Computed values

PBEsol gives a supported Pt_6 cluster on bare MgO(100) (lowest-lying isomer found, unreacted with the support) (remark: the same calculation in r2SCAN+rVV10 missed its lab check) an average adatom–adatom binding energy per atom of the cluster, isolated-adatom reference (positive = attractive) of 1.59 eV, an adatom detachment energy (one atom, final state an isolated adatom) of 2.00 eV, an energy per atom above the bulk-metal reference of 1.94 eV, a dissociation energy into adsorbed 4-atom and 2-atom clusters of 3.48 eV and a dissociation energy into adsorbed 3-atom and 3-atom clusters of 3.22 eV.
transition-state theory on ωB97M(2)//PBE0-D3(BJ) with Lindemann falloff predicts that the gas-phase reaction Al(CH3CH(CH2)CH3)2(dmap) → AlH(CH3CH(CH2)CH3)(dmap) + CH3C(CH2)CH3 (dmap: 1-dimethylamino-2-propoxide) (remark: the same calculation in ωB97M-V missed its lab check on main-group rates) has a log10(k/s⁻¹) at 300 °C and 100 Pa N2 of -3.3.
LAK on r²SCAN geometries gives a Ga atom (bonded to 4 O and 1 H; to 4 O without the defect; 1.78 Å from the defect) at an O vacancy holding one H (charge -1; as H on metal; the missing O was bonded to 2 Ga and 1 Zn; nearest metals In at 1.8 Å, Zn at 2.1 Å, Ga at 2.7 Å, In at 3.0 Å and Ga at 3.1 Å) in amorphous In-Ga-Zn oxide (In:Ga:Zn = 1:1:2) (remark: such values missed their lab check; a learned potential made the glass; it may ionize in a larger cell; metals trap two of the electrons, and in HSE06 such forms are almost never as stable as charge +1) a ⁷¹Ga quadrupolar coupling constant C_Q of 22.5 MHz.
r²SCAN+rVV10 predicts that ZnCl2 adsorbed on hydroxylated wurtzite ZnO(10-10), with 3.0 terminal OH, 3.0 bridging OH and 3.0 H2O per nm² (molecular adsorption, coverage 0.75 nm⁻²) (remark: a bond of the surface opens) has a net Bader charge of the adsorbate of -0.11 e and a vacuum energy level shift on adsorption of 0.75 eV.
rev-vdW-DF2//r²SCAN+rVV10 predicts that the reaction O-Hf(MeCp)2(OMe)* + H2O → O-Hf(MeCp)(OH)(OMe)* + MeCpH (co-reactant's ligand exchange; following O-H* + Hf(MeCp)2Me(OMe) → O-Hf(MeCp)2(OMe)* + CH4; the grafted Hf is bonded to one O of the surface) on α-cristobalite SiO2(101) with single silanols (one OH per surface Si) at 4.9 per nm² (surface supercell of 1.63 nm²) (remark: not checked against measurements) has an energy of adsorption before reaction, with negative values for bound states of -0.70 eV, a reaction energy ΔE, separated reactants → separated products of 0.23 eV, an energy of reaction from isolated reactants to isolated products, at the best site identified of -0.20 eV, a ΔE_rxn from the separated reactants to the adsorbed products, prior to desorption of -0.38 eV and an energy needed to release the adsorbed product into the gas phase of 0.61 eV.
r2SCAN predicts that arsenic substituted for silicon at the (011) twin boundary in C54-structured TiSi2 (Γ = 1/1.13 atoms/nm², orthorhombic axes labelled so that a < b < c) (remark: not checked against measurements) has a free-surface minus interface segregation energy per solute atom (Rice-Wang, negative = embrittling), with the most stable site on either fracture surface of -1.04 eV, a W_sep(segregated) − W_sep(clean), solute at the lowest-energy site on either fracture surface of -0.15 J/m² and a solute segregation energy to the free surface of TiSi2, substitutional bulk reference, most favourable site on either fracture surface (negative favours segregation) of -1.05 eV.
r²SCAN on HSE06 geometries gives a Fe_Hf center in monoclinic HfO2 (P21/c) (charge 0, spin 2, about C1 symmetry, nucleus: O with 1 Fe at 2.02 Å and 2 Hf at 2.06 to 2.12 Å, 2.02 Å from the atom with the most spin) (remark: the ground state is unsure) a ¹⁷O quadrupole coupling constant of -2.52 MHz and a net unpaired spin inside the atomic Voronoi polyhedron of 0.182 electrons.
transition-state theory on r²SCAN+rVV10 gives the reaction [C2H5O]* + Ru(tmm)(CO)3 → [C2H5O]Ru(tmm)(CO)2* + CO (Ru(tmm)(CO)3 = tricarbonyl(trimethylenemethane)ruthenium) at a full inhibitor layer of ethanol (bound by EtOH → C2H5O* + ½ H2; 4.2 per nm²) on bare (111) face of platinum (cell footprint 1.67 nm², gas pressure set to 10 Pa) (remark: not checked against measurements; an unconfirmed saddle; the reference layer relaxed to a lower form; with estimated vibrations) an activation energy for reaction out of the adsorbed state from the Arrhenius equation at 250 °C of 1.62 eV, a log10 of the first-order pre-exponential factor for reaction of the adsorbed species in s⁻¹ at 250 °C of 11.8, a log10 of the rate constant from the adsorbed state in s⁻¹ at 250 °C of -3.9, a decadic logarithm of the reverse reaction rate constant, k in s⁻¹, at 250 °C of 9.7 and a log10 of the reactive sticking probability at 250 °C of -17.5.